DFT results

transition-state theory on r2SCAN+rVV10 run on TiN (100), bare, reaction AcOH → OAc* + H* (by O-H scission, with the H going to the surface's N; AcOH = acetic acid), 1.16 nm² cell, gas at 10 Pa (remark: this method missed its lab check on sticking probabilities; its electronic state is in doubt; the saddle may be that of another motion) finished: log10(k_−1/s⁻¹) for the reverse step at 250 °C = 7.8, log10 of the site-normalised forward rate (s⁻¹) at 250 °C, reverse step neglected = 4.5
transition-state theory on rev-vdW-DF2//r2SCAN+rVV10 run on bare C54-TiSi2(001), reaction MoO2Cl2 → MoO2Cl* + Cl* at a full inhibitor layer of aniline (bound by aniline → C6H6N* + H*; 4.5 per nm²), 1.57 nm² cell, gas at 10 Pa (remark: not checked against measurements; from a constrained structure, not a true saddle; other bonds change too; the slab has a lower form; the top may be a constrained point on the way into the layer; with estimated vibrations) finished: log10(k_−1/s⁻¹) for the reverse step at 400 °C = 3.3
transition-state theory on optB88-vdW//r2SCAN+rVV10 run on clean (110) surface of tungsten, reaction Ru(EtCp)(dmpd) → Ru(dmpd)* + EtCp* (Ru(EtCp)(dmpd) = (2,4-dimethylpentadienyl)(ethylcyclopentadienyl)ruthenium), 1.13 nm² cell, gas at 10 Pa (remark: r2SCAN+rVV10 missed its lab check on sticking probabilities; a higher saddle may lie on the way; crowded by its periodic images; the saddle may be that of another motion) finished: log10(k_−1/s⁻¹) for the reverse step at 250 °C = -1.0, log10 of the reaction probability at 250 °C = 0.0
transition-state theory on rev-vdW-DF2//r2SCAN+rVV10 run on clean (0001) surface of ruthenium, reaction RuO4 → RuO3* + O* at a full inhibitor layer of pyridine (bound by pyridine → pyridine*; 2.5 per nm²), 1.57 nm² cell, gas at 10 Pa (remark: not checked against measurements; an unconfirmed saddle; its electronic state is in doubt; other bonds change too; with estimated vibrations) finished: log10(k_−1/s⁻¹) for the reverse step at 250 °C = 10.1, log10 of the reaction probability at 250 °C = 0.0
transition-state theory on r2SCAN+rVV10 run on clean (111) surface of platinum, reaction MoO2Cl2 → MoO2Cl* + Cl* at a full inhibitor layer of bis(dimethylamino)dimethylsilane (bound by SiMe2(NMe2)2 → SiC6H17N2* + ½ H2; 1.2 per nm²), less one molecule per cell,, 1.67 nm² cell, gas at 10 Pa (remark: not checked against measurements; with estimated vibrations) finished: log10(k_−1/s⁻¹) for the reverse step at 400 °C = 10.9, log10 of the site-normalised forward rate (s⁻¹) at 400 °C, reverse step neglected = 4.2
transition-state theory on optB88-vdW//r2SCAN+rVV10 run on OH-terminated amorphous Ta2O5 (4.7 OH nm⁻²), reaction [C2H5O]* + MoCl5 → Cl* + [C2H5O]MoCl4 at a full inhibitor layer of ethanol (bound by EtOH + OH* → C2H5O* + H2O; 4.7 per nm²), less one molecule per cell,, 1.27 nm² cell, gas at 10 Pa (remark: not checked against measurements; from a constrained structure, not a true saddle; in the adsorbed product the ligand only bridges to the surface; one patch of a glass that a learned potential made; the slab has a lower form; the top may be a constrained point on the way into the layer; with estimated vibrations) finished: log10(k_−1/s⁻¹) for the reverse step at 400 °C = 5.5
transition-state theory on optB88-vdW//r2SCAN+rVV10 run on amorphous HfO2 with 6.7 OH per nm², reaction [C11H19O2]* + HfCl4 → Cl* + [C11H19O2]HfCl3* at a full inhibitor layer of 2,2,6,6-tetramethyl-3,5-heptanedione (enol) (bound by Hthd + OH* → C11H19O2* + H2O; 1.7 per nm²), 1.19 nm² cell, gas at 10 Pa (remark: not checked against measurements; an unconfirmed saddle; in the adsorbed product the ligand only bridges to the surface; one patch of a glass that a learned potential made; with estimated vibrations) finished: log10(k_−1/s⁻¹) for the reverse step at 250 °C = 4.7
transition-state theory on ωB97M-V//r2SCAN+rVV10 run on methylated amorphous SiO2 with 2.8 Si-CH3/nm² and 1.4 OH/nm² (model of SiOCH), reaction O-H* + Ta(NMe2)5 → O-Ta(NMe2)4* + HNMe2 (Ta(NMe2)5 = pentakis(dimethylamido)tantalum), 1.45 nm² cell, gas at 10 Pa (remark: r2SCAN+rVV10 missed its lab check on sticking probabilities; one patch of a glass that a learned potential made; the slab may have a lower form) finished: log10(k_−1/s⁻¹) for the reverse step at 250 °C = 6.2, log10 of the reaction probability at 250 °C = 0.0